First-principles data

formula & symmetry & case & functional & result \\
\hline
SrCaPtAl & #160 & - & DFT-PBEsol & bulk elastic modulus 28 GPa \\
Mg3Ir2Cu(100) & #65 & 6.4 Å slab & DFT-PBEsol & surface formation energy 1.68 J/m^2 \\
YSc3Al4O12 & Pm & - & DFT-HSE06 & E_form -3.43 eV atom⁻¹ \\
SnSi7C2 & #8 & - & DFT-r2SCAN & DOS near EF (about ±0.4 eV) 0.043 states/eV per atom \\